## SnSe, doped with 10^18.65 cm⁻³ Na, grown at 300 °C with anion share 1
r2SCAN results
remark: in holes, at the solubility limit
log10 of the doping limit per cm³: 19.93